Computed values

With r2SCAN+rVV10, we obtain for the reaction Si-H + H2S → Si-SH + H2 of one molecule with one Si-H bond in hydrogenated amorphous SiCN with 39 atomic percent hydrogen (simulated as Si₃₆N₂₂C₂₈H₅₄) (at one Si–H bond of length 1.49 Å chosen for a low saddle-point energy, with nearest neighbours 1 H, 2 N and 1 C for the attacked atom and 1 Si for the leaving atom) (remark: not checked against measurements; the glass is a bond-switching model) an insertion energy of the intact molecule from the gas phase to a site beside the bond in the empty glass of -0.49 eV.

Calculations on a single Sn adatom on the Cu(100) surface (unreacted on the surface) with RPBE (remark: the same calculation in r2SCAN+rVV10 missed its lab check) yield an Eb = E_slab + E_atom − E_slab+atom of 3.16 eV.

With r²SCAN, we obtain for Pca2_1 HfO₂:(Al,Gd) with 3.12% Al and 3.12% Gd on the cation sublattice and 1.56% charge-compensating V_O on the O sublattice (0 GPa, Hf₃₀AlGdO₆₃ quasirandom supercell, single configuration) (remark: not checked against measurements) a mean electronic dielectric constant of 4.61.

With HSE06 on r2SCAN+rVV10 geometries, we obtain for the (213̄0)-oriented 180° domain wall in SiC with the wurtzite structure (an IDB* broken by a kink at every 2.5 cells, which steps forward by shifting these kinks along) (remark: not checked against measurements) a wall energy of 545.1 mJ/m² and a domain-wall sideways-motion barrier per unit area (entire wall advancing one step) of 389.7 mJ/m².

With r²SCAN, we obtain for Ar trapped at a vacancy of Al in CuAl2 (I4/mcm) (Ar next to 11 Al and 4 Cu) (remark: rough, from a coarse k-mesh) a relaxation volume of 17.1 Å³.

With r2SCAN with semicore states, we obtain for an O atom (bonded to 2 In and 1 Ga at 1.85 to 2.08 Å) in a-InGaZnO₄ (low density, 5.24 g/cc) (pristine, quenched model 6) (remark: such values missed their lab check; a learned potential made the glass) a ¹⁷O quadrupole coupling constant (C_Q) of 4.49 MHz.

Calculations on layered hexagonal (held flat) GaN with Mg on 4.17% of the cation sites and Hf on 4.17% of the cation sites (stress-free, one quasi-random Ga44Mg2Hf2N48 cell) with PBEsol (remark: not checked against measurements) yield an a lattice parameter of 3.336 Å and a c lattice parameter of 4.692 Å.

Calculations on the gas-phase dissociative ionization e⁻ + AlH3(py) → AlH2(py) + H⁺ + 2 e⁻ (py: pyridine) with r2SCAN-D4//ωB97X-D3(BJ) (remark: not checked against measurements) yield a thermochemical threshold Eth(0 K) of 16.78 eV.

Calculations on a freestanding nanowire (growth direction [0001], diameter 0.64 nm) of Ru (P6₃/mmc) (10 atoms in one repeat length) with PBEsol on rescaled r2SCAN geometries (remark: this method missed its lab check on elements' work functions) yield a Φ of 4.52 eV.

With PBEsol, we obtain for the band of the rock of NH2 bonded to Si (7 modes per cell) at the reacting site before the step N-H* + MoCl5 → N-MoCl4* + HCl on (0001) face of beta-Si₃N₄ carrying 6.0 NH₂ sites and 6.0 NH sites per nm² (simulation cell of 1.5 nm²) (remark: not checked against measurements; rough, from few k-points) an in-plane IR intensity per cell (x + y) of 610 km/mol.

With harmonic transition-state theory on rev-vdW-DF2, we obtain for the surface step AlH(CH₃)₂F* + RhF₅* → Al(CH₃)₂F* + RhHF₅* on the Al/Rh-terminated (110) face of RhAl (remark: this method missed its lab check on barriers; a pose with a barely broken bond is lower; only an estimate, as no saddle converged; further bonds break past the saddle) a log10 of the forward rate coefficient in s⁻¹ per surface site at 200 °C, for unit coverages of the reactants of -3.9, a log10 of the forward rate coefficient in s⁻¹ per surface site at 300 °C, for unit coverages of the reactants of -1.4 and a log10 of the forward rate coefficient in s⁻¹ per surface site at 400 °C, for unit coverages of the reactants of 0.4.

With rev-vdW-DF2, we obtain for the reaction SiCl3OC(CH3)(CHC(CH3)(O))* → acac* + SiCl3* on Co/Si-terminated CoSi(100) (acac: acetylacetonate) (remark: this method missed its lab check; a lower, chelated state may have been missed; only an estimate, as no saddle converged) a forward barrier Ea,fwd, referenced to the adsorbed reactant of 0.63 eV.

With transition-state theory on HSE06-D3(BJ)//r2SCAN+rVV10, we obtain for the reaction O-[C4H12NSi]* + Ta(NMe2)5 → O-Ta(NMe2)4* + [C4H12NSi]NMe2 (Ta(NMe2)5 = pentakis(dimethylamido)tantalum) at a full inhibitor layer of bis(dimethylamino)dimethylsilane (bound by SiMe2(NMe2)2 + H* → SiC4H12N* + C2H7N; 0.7 per nm²) on methyl-functionalized amorphous SiO₂ (model of SiOCH) with 2.8 Si-CH₃/nm² and 1.4 OH/nm² (supercell area 1.45 nm², p_gas = 10 Pa) (remark: not checked against measurements; a higher saddle may lie on the way; from a constrained structure, not a true saddle; one patch of a glass that a learned potential made; the slab may have a lower form; with estimated vibrations) a common logarithm of the forward reaction rate coefficient (per second, from the adsorbed state) at 250 °C of -17.1.

Calculations on the reaction Al(CH3)3F* → Al(CH3)2F* + CH3* on Al-terminated Al3Ta(110) with harmonic transition-state theory on rev-vdW-DF2 (remark: this method missed its lab check on barriers) yield a log10 of the forward rate constant in s⁻¹ at 200 °C of 8.9, a log10 of the forward rate constant in s⁻¹ at 300 °C of 9.4, a log10 of the forward rate constant in s⁻¹ at 400 °C of 9.8 and a 300 °C reverse rate constant per site at unit coverages, log10(k/s⁻¹) of 6.1.

Calculations on the model's 48 N atoms bonded to three Si in the amorphous Si3N4 in a stack of Si₃N₄/Al₀.₂₅Ga₀.₇₅N system (polar Al₀.₂₅Ga₀.₇₅N orientations) with PBEsol on HSE06 geometries (remark: atoms' shifts narrowly missed their lab check; one small model of the interface; includes this model's interface dipole) yield a mean initial-state N 1s core-level shift (CLS), referenced to the average BE inside the Al₀.₂₅Ga₀.₇₅N of -0.46 eV, a lowest initial-state contribution to the nitrogen 1s chemical shift from the mean peak position inside the Al₀.₂₅Ga₀.₇₅N of -1.29 eV and a maximum initial-state N 1s binding energy shift relative to the average line inside the Al₀.₂₅Ga₀.₇₅N of 0.18 eV.

With HSE06 on r2SCAN+rVV10 geometries, we obtain for a substrate-free ZrO₂ film with a thickness of 6 cation layers, cut parallel to the (010) plane of the polar Pca21 crystal (polar c axis, +1.5% in-plane biaxial strain, unpassivated) (remark: not checked against measurements; it may have no barrier to the lower form; only metastable; the k-mesh can miss a band edge) an EA (bulk band edge, mean of both faces) of 3.11 eV.

Calculations on the gas-phase abstraction reaction of SiH₃CH₃ with OH to give SiH₃CH₂ and H₂O with transition-state theory with Eckart tunneling on ωB97M-V//ωB97X-D3(BJ) yield a log10(k∞/k_coll) at 100 °C of -3.3, a log10(k∞/k_coll) at 200 °C of -3.2, a log10(k∞/k_coll) at 300 °C of -3.0 and a log10(k∞/k_coll) at 400 °C of -2.9.

With HISS, we obtain for the F_O defect in a-In-Ga-Zn-O with a cation ratio of In:Ga:Zn = 5:1:3 (O site with d(O–Ga) = 1.88 Å and d(O–In) = 2.16, 2.18, 2.23 Å in the defect-free cell, εF at CBM, μ = ½E(F₂) and ½E(O₂)) (remark: a learned potential made the glass; not checked against measurements; one site in one model; includes a lasting rearrangement of the glass) a formation energy at charge -1 of 0.49 eV.

With transition-state theory on r2SCAN on r2SCAN+rVV10 geometries, we obtain for one Kr atom in amorphous Si₄₀O₄₀N₁₈C₁₀H₁₄ cell representing SiOCN with 11 at.% H (remark: not checked against measurements; the glass is a bond-switching model; uncertain by an order of magnitude or more; a real film may be far more permeable) a log10 P (P in mol m⁻¹ s⁻¹ Pa⁻¹, dilute gas, 200 °C, median of 5 cells) of -33.8 and a log10 P (P in mol m⁻¹ s⁻¹ Pa⁻¹, dilute gas, 400 °C, median of 5 cells) of -28.0.

With optB88-vdW//PBE0-D3(BJ), we obtain for the gas-phase reaction CH3C(CH3)NH → CH3CNH + CH3 a ΔH_rxn at 298 K of 349.9 kJ/mol.

Calculations on Mn on La's site in hexagonal La2O3 (P-3m1) (in its lowest form at each charge) with HSE06 (remark: not checked against measurements) yield a relaxation volume in charge state -1 with the Fermi level at the valence band maximum of -1.2 Å³ and a relaxation volume of the defect with charge -1, electron chemical potential at the CBM of -2.0 Å³.

With PBE0-D3(BJ)//ωB97X-D3(BJ), we obtain for the gas-phase dissociative ionization e⁻ + AlH2I → AlHI⁺ + H + 2 e⁻ (remark: not checked against measurements) a thermochemical threshold Eth(0 K) of 10.50 eV.

With harmonic transition-state theory on RPBE//rev-vdW-DF2, we obtain for the bond scission of adsorbed SiH₃Br that gives SiH₃* and Br* on molybdenum (110) (remark: it probably has a faster way to split; no saddle, as the path falls straight to the products) a log10 of the forward rate constant in s⁻¹ at 200 °C of 9.8, a log10 of the forward rate constant in s⁻¹ at 300 °C of 10.3, a log10 of the forward rate constant in s⁻¹ at 400 °C of 10.6, a 300 °C reverse rate constant per site at unit coverages, log10(k/s⁻¹) of 1.9 and a log10 of the reactive sticking probability at 300 °C of 0.0.

Calculations on Si nitride Si-N scission by HCl (Si(NHSiH₃)₃-NH₂ cluster, aqueous phase) (3 extra explicit H2O, [preassociated etchant] = 1 M, associative mechanism) with LC-ωPBE-D3(BJ)/SMD//B3LYP-D4 (remark: this method missed its lab check; ωB97M-V's Si-N barriers are far below those from measured etch rates) yield a ΔG‡(25 °C, largest rise from reactants or any earlier minimum) of 60.2 kJ/mol and a log10 of the reaction rate per bond in 1/s from the Eyring equation at 25 °C with the preassociated etchant complex at 1 M of 2.2.

Calculations on W(110) with adsorbed CH₂CCH with r2SCAN+rVV10//rev-vdW-DF2 (remark: the same calculation in rev-vdW-DF2 missed its lab check) yield an E_f (vs. CH₄(g), H₂(g)) of 1.33 eV.

With scalar-relativistic r2SCAN, we obtain for an isolated pair of neutral Ca and Kr atoms (lowest electronic state found, the interaction energy over the bare nuclei's repulsion) (remark: not checked against measurements) a φ(r = 0.25 Å) of 0.190, a φ(r = 0.3 Å) of 0.149, a φ(r = 0.35 Å) of 0.120, a φ(r = 0.4 Å) of 0.0984, a φ(r = 0.45 Å) of 0.0782 and a φ(r = 0.5 Å) of 0.0629.

With r2SCAN+rVV10, we obtain for an m-HfO₂ (1̄11) slab in vacuum (P21/c, 6 cation layers) (bare, doped with 1 Y for Hf and 1 interstitial H per 44 Å² cell, dopants in the second cation layer) (remark: this method missed its lab check) a segregation energy relative to the middle of the film (negative = favorable) of 0.018 eV per Y.

Calculations on the aqueous reaction in which water, with the aid of HF, breaks the Si-Br bond on post-halogen-etch silicon (modeled as the cluster Si(SiH₃)₃-Br) (1 M etchant, 3 more waters treated explicitly, associative channel) with ωB97M-V/SMD//B3LYP-D4 (remark: this method missed its lab check; no saddle was found, so a constrained structure stands in for it) yield a ΔG‡(TS1) vs. separated reactants (Si–O formation, 25 °C) of 38.6 kJ/mol.

With HSE06, we obtain for Ge-doped m-Hf₀.₅Zr₀.₅O₂ (P21/c), 18.8 cat% Ge (0 GPa, Hf₁₃Zr₁₃Ge₆O₆₄ quasirandom supercell, single configuration) (remark: the monoclinic phase is strongly distorted) a mean static dielectric constant at fixed strain of 17.9, a minimum principal value of the static relative permittivity tensor at fixed strain of 15.1, an intermediate principal component of the static permittivity tensor (clamped) of 18.5 and an ε_max^S (static, largest principal value) of 20.1.

Calculations on an In atom (bonded to 5 O at 2.10 to 2.24 Å) in amorphous In-Ga-Zn-O (In:Ga:Zn = 4:1:1) (pristine, quenched model 4) with r²SCAN (remark: such values missed their lab check, which had only other elements; a learned potential made the glass) yield a ¹¹⁵In C_Q of 245 MHz and a quadrupole asymmetry parameter η of 0.67.

With ωB97X-D3(BJ), we obtain for gaseous Fe(OH)2⁺ (sextet, cation of: dihydroxoiron) a Hirshfeld partial charge on iron of 1.04 e, a charge on each hydroxyl ligand (Hirshfeld) of -0.02 e, a Hirshfeld atomic spin population of iron of 4.12 and a Hirshfeld spin population on each OH ligand of 0.44.

Calculations on Pt on Al's site in α-Al2O3 (R-3c) (charge -3, atom: Pt with 3 O at 1.96 to 2.37 Å and 1 Al at 2.42 Å, part of the defect) with r²SCAN yield a ground-state Bader charge of Pt of -0.25 e.